InGaZnO4 with an amorphous structure, O atom (neighbours Zn at 1.95 Å (which has 3 O), Zn at 1.98 Å (4 O), In at 2.15 Å (6 O), In at 2.34 Å (6 O); 2.83 Å from the defect) at an O vacancy holding one H (charge 0; as H on metal; the missing O was bonded to 1 In, 1 Ga and 1 Zn; nearest metals In at 1.9 Å, Zn at 2.0 Å, Ga at 2.3 Å, In at 2.8 Å and In at 3.5 Å) by LAK on r2SCAN geometries (remark: not checked against measurements; a learned potential made the glass; it may ionize in a larger cell; this form is never the stable one in HSE06) → isotropic ¹⁷O hyperfine coupling -55.9 MHz, principal ¹⁷O hyperfine value (smallest in size) -46.6 MHz, principal ¹⁷O hyperfine value (middle in size) -46.8 MHz, principal ¹⁷O hyperfine value (largest in size) -74.3 MHz